Computed values

BiSbI3Br3, sheet
functional: PBE
remark: doubtful: the cell and its end members may not have kept one structure
energy of mixing from BiSbI6 and BiSbBr6 as such sheets: 2.150 meV/atom

BiSbI₅Br, nanosheet
functional: HSE06
remark: doubtful: it includes the strain energy of another functional's geometry
energy of mixing from BiSbI6 and BiSbBr6 as such sheets: 1.556 meV/atom

BiSbIBr₅, nanosheet
functional: PBEsol
remark: doubtful: the cell and its end members may not have kept one structure
energy of mixing from BiSbI6 and BiSbBr6 as such sheets: 1.314 meV/atom